monoclinic Mn2Ge2Se3Te (Pm) by rev-vdW-DF2 => electronic density of states near the Fermi level (within about 0.2 eV) 0.279 states/eV per atom, spin polarisation of the electronic states near the Fermi level -15.90 %, largest on-site spin moment 4.258 Bohr magnetons
hexagonal LiNi2Tl (P63/mmc) by SevenNet-l3i5 (machine-learned potential) => elastic modulus C44 26.21 GPa, ν_VRH 0.339, polycrystalline longitudinal elastic wave velocity vl 3.556 km/s, transverse sound velocity vt of the polycrystalline aggregate 1.755 km/s, Debye characteristic temperature from elastic data 237.5 K
SnHgSTe (R3m) by DFT-PBE => calculated density 5.448 g cm⁻³, ⟨dNN⟩ 2.750 Å, cell parameter a 4.270 Å, c 27.74 Å, average distance from the Sn site to its 4 nearest neighbors 3.172 Å
cubic NbMn2Al (Fm-3m) by WC => electronic density of states near the Fermi level (within about 0.2 eV) 0.760 states/eV per atom, avg. Fermi velocity vF 2.352 10⁵ m/s, spin polarisation of the electronic states near the Fermi level -92.30 %, largest on-site spin moment 1.130 Bohr magnetons
cubic Li3Pb (Fm-3m) by DFT-PBE => lowest zone-centre optic mode frequency (negative when imaginary) 191.1 cm-1
tetragonal Ca4PSbO (I4mm), (001) plane strained biaxially by +1.6% by DFT-PBE => effective mass of electrons 0.28 m_e
rhombohedral PbFe2ZrO6 (R3), ε_[0001] = -1%, uniaxial by DFT-PBE => cell parameter a 5.467 Å, c 14.16 Å, calculated density 6.880 g cm⁻³, ⟨dNN⟩ 2.028 Å, shortest bond length from Fe to its first coordination sphere 1.934 Å, maximum first-shell Fe–neighbour separation r_max 2.145 Å
monoclinic HfWO4 (P21), under +3% shear between [100] and [010] by PET-OMat-S (machine-learned potential) => E_strained − E_unstrained 4.357 meV/atom, σ_shear 4.074 GPa
L12 PdAu3 (Pm-3m) by CHGNet 0.3.0 (machine-learned potential) => isotropic shear modulus μ (Hill approximation) 13.75 GPa, polycrystalline Young's modulus (Hill) 39.99 GPa, elastic modulus C11 155.0 GPa, elastic modulus C12 141.1 GPa, elastic modulus C44 21.66 GPa, ν_VRH 0.454
In2Al2AsPSb2 (Pmm2) by DFT-PBE => cell parameter a 4.301 Å, cell length b 4.362 Å, c 12.28 Å, calculated density 4.564 g cm⁻³, ⟨dNN⟩ 2.584 Å, shortest bond length from In to its first coordination sphere 2.625 Å
L12 Ni3Pt by DFT-PBEsol => electronic density of states near the Fermi level (within about 0.2 eV) 1.628 states/eV per atom, avg. Fermi velocity vF 2.543 10⁵ m/s, spin polarisation of the electronic states near the Fermi level -61.38 %, isotropic shear modulus μ (Hill approximation) 102.1 GPa, polycrystalline Young's modulus (Hill) 267.6 GPa, elastic modulus C11 319.5 GPa
hexagonal KLiTe2 (P63/mmc), at 3 GPa by PW91 (remark: without LO-TO splitting) => top zone-centre optical mode 205 cm-1